Simulation summary

ordered ZrCuGe<sub>0.5</sub>Si<sub>0.5</sub>Sb (P-4m2), v<sub>Si</sub><sup>×</sup> center, 32-atom supercell | r²SCAN+SOC | mean density of states in a window of roughly ±0.4 eV centred on E<sub>F</sub> 0.240 states/eV per atom
MgIrRhAl (F-43m) | TASK (remark: doubtful) | mean density of states in a window of roughly ±0.4 eV centred on E<sub>F</sub> 0.295 states/eV per atom
HfN (P6<sub>3</sub>/mmc), C<sub>i</sub><sup>×</sup> center, 36-atom supercell | HSE06 | mean density of states in a window of roughly ±0.4 eV centred on E<sub>F</sub> 0.195 states/eV per atom
Fe<sub>5</sub>B<sub>2</sub>Si (I4/mcm) | r2SCAN | mean density of states in a window of roughly ±0.4 eV centred on E<sub>F</sub> 0.534 states/eV per atom | spin polarization near E<sub>F</sub> -41.79 % | maximum local spin moment 2.610 μB